First-principles data

Task: estimate the LAK on r²SCAN geometries result for a Zn atom (neighbours O at 1.89, 1.94, 1.97 and 2.32 Å; nearest metal Zn at 3.21 Å; 1.89 Å from the defect) at an O vacancy (charge +2; the missing O was bonded to 1 In, 1 Ga and 2 Zn; nearest metals Zn at 1.9 Å, In at 2.4 Å, Zn at 2.8 Å, Ga at 2.8 Å and Ga at 3.6 Å) in a-InGaZnO (In:Ga:Zn = 2:1:1) (remark: such values missed their lab check; a learned potential made the glass; includes a lasting rearrangement of the glass).
Answer: C_Q(⁶⁷Zn) 33.5 MHz and EFG asymmetry parameter η 0.33

Task: estimate the LAK on r²SCAN geometries result for a Zn atom (bonded to 4 O; 2.98 Å from the defect) at an O vacancy holding one H (charge +1; as H on metal; the missing O was bonded to 1 In, 1 Ga and 1 Zn; nearest metals Ga at 1.7 Å, Zn at 2.1 Å, In at 2.3 Å, Zn at 2.8 Å and Zn at 3.0 Å) in am-InGaZnO4 (remark: such values missed their lab check; a learned potential made the glass).
Answer: C_Q(⁶⁷Zn) 33.5 MHz